First-principles data

Formula & Theory & W$_{sep}$ [J/m2] & Shortest film–substrate distance [Å] & Interfacial dipole [eV] \\
\hline
MoO$_3$(100) on Sc$_2$Se$_3$(001) & r2SCAN+rVV10 & 0.511 & 2.25 & 1.24 \\